DFT results

compound & symmetry & case & method & remark & result \\
\hline
RuAl(110) (clean surface) & - & C atom (in CO; bonded to O, and to Ru of the surface) of reacted Co(CO)3(NO) (split into C2CoNO3 (on Al and Ru) and CO (on Ru)), adsorption density 1.00 nm⁻² & PBEsol ΔSCF on r2SCAN+rVV10 geometries & not checked against measurements; other products may be lower & core-level C 1s binding-energy shift (relative to C bonded to O and Co in gaseous Co(CO)3(NO), after adding the adsorbate-free surface's work function) -3.35 eV \\
silanol-terminated SiO2 (α-cristobalite, (101) face) with 4.9 single ≡Si–OH sites per nm² & - & C atom (in C2H7HfO2; bonded to 3 H and O; one of 2 alike) of the adsorbed product of the step O-Hf(OMe)3* → O-HfH(OMe)2* + H2C=O (earlier: Hf(OMe)4 monomer binds at O-H and loses OMe as MeOH), adsorption density 0.61 nm⁻² & HSE06 ΔSCF on r2SCAN+rVV10 geometries & not checked against measurements; the product may have lower forms & core-level C 1s binding-energy shift (relative to C bonded to 3 H and O in gaseous Hf(OMe)4) -0.16 eV \\
OH-terminated amorphous HfO2 (6.7 OH nm⁻²) & - & C atom (bonded to 3 H and C) of intact adsorbed BuOH, adsorption density 0.84 nm⁻² & HSE06 ΔSCF on r2SCAN+rVV10 geometries & not checked against measurements; one small patch, and a learned potential made the glass & core-level C 1s binding-energy shift (relative to C bonded to 3 H and C in gaseous BuOH) -0.85 eV \\
bare NiAl(110) & - & C atom (bonded to 2 Ni and 3 Al of the surface) of reacted CF (split into C (on Al and Ni) and F (on Al)), coverage 1.08 per nm² & RPBE ΔSCF on r2SCAN+rVV10 geometries & not checked against measurements; other products may be lower & core-level C 1s binding-energy shift (relative to C bonded to 4 H in gaseous CH4, after adding the adsorbate-free surface's work function) -3.64 eV \\
bare Mo(110) surface & - & C atom (in C2H5S; bonded to 2 H, C and S) of the adsorbed product of the step EtSH → SEt* + H* (EtSH dissociates at a bond to H), adsorption density 0.89 nm⁻² & PBEsol ΔSCF on r2SCAN+rVV10 geometries & not checked against measurements; the product may have lower forms & core-level C 1s binding-energy shift (relative to C bonded to 2 H, C and S in gaseous EtSH, after adding the adsorbate-free surface's work function) -1.87 eV \\
p(2×2) asymmetric-dimer reconstruction of clean Si(100) & - & C atom (in C3H8N; bonded to 3 H and C) of the adsorbed product of the step Hf(NEtMe)4 → Hf(NEtMe)3* + NEtMe*, adsorption density 0.85 nm⁻² & HSE06 ΔSCF on r2SCAN+rVV10 geometries & not checked against measurements; the product may have lower forms & core-level C 1s binding-energy shift (relative to C bonded to 3 H and C in gaseous Hf(NEtMe)4) -0.28 eV \\
cubic boron nitride & - & substitutional C on the B site adjacent to a missing B atom, charge -2, atom: C with 4 N at 1.39 to 1.57 Å, part of the defect & PBEsol ΔSCF on r2SCAN geometries & such values missed their lab check & core-level C 1s binding-energy shift (relative to C on N's site at charge -1) 7.05 eV \\
AlN(10-10) (clean surface) & - & C atom (bonded to 3 H and In) of intact adsorbed InMe3, adsorption density 1.08 nm⁻² & r2SCAN ΔSCF on r2SCAN+rVV10 geometries & not checked against measurements; partly dissociated, with a bond stretched by over 18%; at best metastable, as a reacted form is lower & core-level C 1s binding-energy shift (relative to C bonded to 3 H and In in gaseous InMe3) -0.20 eV; initial-state part of the C 1s shift (relative to C bonded to 3 H and In in gaseous InMe3) 1.01 eV; final-state (screening) part of the C 1s shift (relative to C bonded to 3 H and In in gaseous InMe3) -1.21 eV \\
β-Si3N4(0001) with 6.0 NH2 and 6.0 NH per nm² & - & C atom (bonded to 3 H and B; one of 3 alike) of intact adsorbed BMe3, coverage 0.67 per nm² & r2SCAN ΔSCF on r2SCAN+rVV10 geometries & not checked against measurements & core-level C 1s binding-energy shift (relative to C bonded to 3 H and B in gaseous BMe3) -2.84 eV; initial-state part of the C 1s shift (relative to C bonded to 3 H and B in gaseous BMe3) -1.60 eV; final-state (screening) part of the C 1s shift (relative to C bonded to 3 H and B in gaseous BMe3) -1.24 eV \\
Ir(111), with a quarter layer of O in fcc hollows (2×2) & - & C atom (in C4F5; bonded to F and C, and to O of the surface) of reacted hexafluorobutadiene (split into F (on Ir) and C4F5 (on Ir and O)), coverage 0.98 per nm² & PBEsol ΔSCF on r2SCAN+rVV10 geometries & not checked against measurements; other products may be lower & core-level C 1s binding-energy shift (relative to C bonded to 2 F and C in gaseous C4F6, after adding the adsorbate-free surface's work function) -2.49 eV \\
Ru(0001), with a full layer of H in fcc hollows & - & C atom (in CHF2; bonded to H and 2 F, and to Ru of the surface) of reacted CF2 (turned into CHF2 (with H from the slab, on Ru)), coverage 0.99 per nm² & PBEsol ΔSCF on r2SCAN+rVV10 geometries & not checked against measurements; other products may be lower & core-level C 1s binding-energy shift (relative to C bonded to 2 F in gaseous CF2, after adding the adsorbate-free surface's work function) -5.90 eV \\
carbon & Fd-3m & substitutional B atom adjacent to a substitutional N atom, charge 0, atom: C with 3 C at 1.53 to 1.54 Å and 1 B at 1.57 Å, 1.6 Å from the defect & r2SCAN ΔSCF & such values missed their lab check & core-level C 1s binding-energy shift (relative to the perfect crystal) -1.25 eV; initial-state part of the C 1s shift (relative to the perfect crystal) -1.34 eV; final-state (screening) part of the C 1s shift (relative to the perfect crystal) 0.09 eV \\
clean (010) face of orthorhombic NiSi (Pnma, shortest axis b) & - & C atom (in CH2F; bonded to 2 H and F, and to Si of the surface) of reacted CH2F2 (split into CH2F (on Si) and F (on Si)), adsorption density 0.89 nm⁻² & r2SCAN ΔSCF on r2SCAN+rVV10 geometries & not checked against measurements; the thin slab distorts; the surface is metastable, as it has a lower form; other products may be lower & core-level C 1s binding-energy shift (relative to C bonded to 2 H and 2 F in gaseous CH2F2, after adding the adsorbate-free surface's work function) -6.16 eV; initial-state part of the C 1s shift (relative to C bonded to 2 H and 2 F in gaseous CH2F2, after adding the adsorbate-free surface's work function) -2.54 eV; final-state (screening) part of the C 1s shift (relative to C bonded to 2 H and 2 F in gaseous CH2F2, after adding the adsorbate-free surface's work function) -3.62 eV \\
TiN(100) (clean surface) & - & C atom (in C5H9O2; bonded to 4 C) of reacted tBuCOOH (split into C5H9O2 (on Ti) and H (on Ti)), adsorption density 0.86 nm⁻² & r2SCAN ΔSCF on r2SCAN+rVV10 geometries & not checked against measurements; other products may be lower; the hole is probably overscreened in this small cell; a charge-transfer final state, so the main line may lie higher & core-level C 1s binding-energy shift (relative to C bonded to 4 C in gaseous tBuCOOH, after adding the adsorbate-free surface's work function) -2.35 eV; final-state (screening) part of the C 1s shift (relative to C bonded to 4 C in gaseous tBuCOOH, after adding the adsorbate-free surface's work function) -1.42 eV \\
4H-carborundum & - & missing C atom, 4H polytype, charge +2, on the C site with 4 Si at 1.89 Å, atom: C with 4 Si at 1.85 to 1.92 Å, 3.1 Å from the defect & HSE06 ΔSCF on r2SCAN geometries & such values missed their lab check & core-level C 1s binding-energy shift (relative to the same site in the perfect crystal) 0.97 eV; core-level C 1s binding-energy shift (relative to the mean over C's sites in the perfect crystal) 0.99 eV \\
pristine monoclinic ZrO2(-111) & - & C atom (in C9H24HfN3; bonded to 3 H and N; one of 3 alike) of the adsorbed product of the step Hf(NEtMe)4 → Hf(NEtMe)3* + NEtMe*, adsorption density 0.75 nm⁻² & HSE06 ΔSCF on r2SCAN+rVV10 geometries & not checked against measurements; the product may have lower forms & core-level C 1s binding-energy shift (relative to C bonded to 3 H and N in gaseous Hf(NEtMe)4) -0.15 eV \\
nitrided SiO2/4H-SiC(11-20) & - & C atom (bonded to 3 Si at 1.78 to 1.79 Å; 0.0 Å from the defect's centre; 0.7 Å into the 4H-SiC from the interface) at a C dangling bond (backed by three Si) (charge -1; 0.7 Å into the 4H-SiC from the interface) in a stack & PBEsol ΔSCF on HSE06 geometries & atoms' shifts narrowly missed their lab check; one small model of the interface & core-level C 1s binding-energy shift (relative to the mean line inside the 4H-SiC without the defect) -1.89 eV; initial-state part of the C 1s shift (relative to the mean line inside the 4H-SiC without the defect) -1.95 eV; final-state (screening) part of the C 1s shift (relative to the mean line inside the 4H-SiC without the defect) 0.06 eV \\
bare Co(0001) & - & C atom (bonded to 3 H and C) of intact adsorbed EtOH, coverage 1.19 per nm² & r2SCAN ΔSCF on r2SCAN+rVV10 geometries & not checked against measurements; the hole is probably overscreened in this small cell & core-level C 1s binding-energy shift (relative to C bonded to 3 H and C in gaseous EtOH, after adding the adsorbate-free surface's work function) -0.74 eV; final-state (screening) part of the C 1s shift (relative to C bonded to 3 H and C in gaseous EtOH, after adding the adsorbate-free surface's work function) -2.18 eV \\
hydroxylated anatase TiO2(001) slab with 4.7 terminally bound OH per nm² of surface & - & C atom (in C4H12N, which has no bond to the surface; bonded to 3 H and C) of reacted BuNH2 (turned into C4H12N (with H from the slab, with no bond to the surface)), adsorption density 0.78 nm⁻² & HSE06 ΔSCF on r2SCAN+rVV10 geometries & not checked against measurements; the real surface's full reconstruction is left out; other products may be lower & core-level C 1s binding-energy shift (relative to C bonded to 3 H and C in gaseous BuNH2) -0.16 eV \\
OH-terminated amorphous Al2O3 (7.2 OH nm⁻²) & - & C atom (bonded to 3 H and C) of intact adsorbed SiMe3(OEt), adsorption density 0.90 nm⁻² & PBEsol ΔSCF on r2SCAN+rVV10 geometries & not checked against measurements; one small patch, and a learned potential made the glass; the surface is metastable, as it has a lower form & core-level C 1s binding-energy shift (relative to C bonded to 3 H and C in gaseous SiMe3(OEt)) -0.10 eV \\
bare Rh(111) surface & - & C atom (in C6H5CoO; bonded to H, 2 C and Co; one of 5 alike) of the adsorbed product of the step CoCp(CO)2 → Co(C5H5)(CO)* + CO*, adsorption density 1.01 nm⁻² & r2SCAN ΔSCF on r2SCAN+rVV10 geometries & not checked against measurements; the product may have lower forms; a charge-transfer final state, so the main line may lie higher & core-level C 1s binding-energy shift (relative to C bonded to H, 2 C and Co in gaseous CoCp(CO)2, after adding the adsorbate-free surface's work function) -1.38 eV; final-state (screening) part of the C 1s shift (relative to C bonded to H, 2 C and Co in gaseous CoCp(CO)2, after adding the adsorbate-free surface's work function) -2.19 eV \\
bare W(110) & - & C atom (in C4H12N2Sn; bonded to 3 H and N; one of 4 alike) of reacted Sn(NMe2)4 (split into C4H12N2Sn (on W) and 2 × C2H6N (on W)), coverage 0.88 per nm² & RPBE ΔSCF on r2SCAN+rVV10 geometries & not checked against measurements; other products may be lower; the hole is probably overscreened in this small cell; a charge-transfer final state, so the main line may lie higher & core-level C 1s binding-energy shift (relative to C bonded to 3 H and N in gaseous Sn(NMe2)4, after adding the adsorbate-free surface's work function) -0.07 eV \\
(100)-oriented Si0.5Ge0.5 in the 2×1 dimer reconstruction with one chemisorbed H at every dimer atom & - & C atom (in C3H9Si; bonded to 3 H and Si; one of 3 alike) of the adsorbed product of the step Si-H* + SiMe3(NMe2) → Si-SiMe3* + HNMe2, adsorption density 0.82 nm⁻² & HSE06 ΔSCF on r2SCAN+rVV10 geometries & not checked against measurements; one random arrangement of the alloy; the product may have lower forms & core-level C 1s binding-energy shift (relative to C bonded to 3 H and Si in gaseous SiMe3(NMe2)) -0.97 eV \\
bare Cu(111) & - & C atom (bonded to 2 H, and to 3 Cu of the surface) of intact adsorbed CH2, coverage 1.14 per nm² & RPBE ΔSCF on r2SCAN+rVV10 geometries & not checked against measurements & core-level C 1s binding-energy shift (relative to C bonded to 4 H in gaseous CH4, after adding the adsorbate-free surface's work function) -3.51 eV \\